DFT results

## CoPd2PtTe6 (space group R-3, #148)
rev-vdW-DF2 results
density of states within about 0.2 eV of the Fermi level: 0.499 states/eV per atom

## Ba2Cd4InSi3 (space group P-4m2)
mBEEF results
density of states within about 0.2 eV of the Fermi level: 0.266 states/eV per atom